Computed values

- extra hydrogen atom in an interstitial position near the SiO₂/SiC(112̄0) boundary (4H polytype), distance to interface 1 = 1.8 Å, in a-SiO₂, CN(O) = 1 at q = +1, CN(O) = 1 at q = -1: r2SCAN (remark: one site in one model; its rebonding leaves an atom further out short of a bond; the defect moves or rebonds away from this site; the H stays a proton, with its electrons on the stack's own atoms; its depth differs with its charge; the same calculation in HSE06 missed its lab check) transition level above valence band of 4H-SiC (+1/-1) 1.39 eV